r²SCAN run on Zn2Co3O8 (space group P63mc) finished: lattice constant a = 5.646 Å, lattice constant c = 9.232 Å
PBEsol run on Cd2MgTe3 (010) (space group Imm2), 20.6 Å film finished: surface energy = 0.3 J/m²